{"formula": "titanium niobium oxide (Ti₂Nb₇O₉)", "sg": "No. 123", "case": "gap: HSE06, wavelength: 310, period: 100, width: 30, height: 150", "xc": "Meep, on r2SCAN+U", "WGP extinction ratio at λ = 310 nm [dB]": 17.9, "TM transmittance of the wire grid at 310 nm [%]": 54}
{"formula": "TiTa2O3", "sg": "P4/mmm", "case": "gap: HSE06, wavelength: 310, period: 100, width: 30, height: 150", "xc": "Meep, on r2SCAN+U", "WGP extinction ratio at λ = 310 nm [dB]": 20.4, "TM transmittance of the wire grid at 310 nm [%]": 56}